PBEsol with the coupling to phonons predicts that La$_{2}$Cu$_{2}$In in P4/mbm has an electronic specific heat coefficient γ of 13.53 mJ/(mol K²).
PBEsol with the coupling to phonons gives LaCuSi3 in I4mm an electronic specific heat coefficient γ of 7.75 mJ/(mol K²).
PBEsol with the coupling to phonons gives Li$_{2}$CaGe$_{2}$ in R$\bar{3}$m an electronic specific heat coefficient γ of 2.97 mJ/(mol K²).
PBEsol with the coupling to phonons predicts that LiRuIn$_{2}$ in Fm$\bar{3}$m has an electronic specific heat coefficient γ of 6.00 mJ/(mol K²).